| formula | symmetry | case | functional | result |
|---|---|---|---|---|
| trigonal Cd3Zn3S2Se4 | P3m1, no. 156 | - | mBJ | conduction-band effective mass 0.21 mₑ |
| orthorhombic HfTi2Ga4 | Immm, no. 71 | under an applied pressure of 16 GPa | r²SCAN | electronic density of states near the Fermi level (within about 0.2 eV) 0.380 states/eV per atom |
| monoclinic In3GaAl2Sb6 | Cm, no. 8 | Cm chemical order, 67% hetero-pairs | PET-MAD-S 1.6 (machine-learned potential) | vL (polycrystal) 3.828 km s⁻¹; transverse acoustic velocity vT in polycrystalline form 2.100 km s⁻¹; θD from the mean sound velocity 219.5 K |
| Ru5Ir2Ni | R-3m | - | GGA-PBEsol | formation energy from the elements 0.4 eV atom⁻¹ |